tetragonal Ru8Si (I4/mmm) by DFT (PBEsol) -> volume 13.3 Å³/atom
stannite Cu2HgSnSe4 (I-42m), +2% biaxial strain in the (001) plane by MVS -> onset of strong absorption (10 per μm) 1.548 eV, reflectance at 589 nm 25.30 %, refractive index at 589 nm 2.687, extinction coefficient at 589 nm 0.891, refractive index at 193 nm 2.043, extinction coefficient at 193 nm 1.493
orthorhombic SeO2 (selenious anhydride) (Pmc21), under 4 GPa by TASK -> calculated band gap 4.78 eV
hexagonal MgHCl (P63/mmc) by DFT (PBEsol) -> hole mass (harmonic mean over directions) 0.800 m_e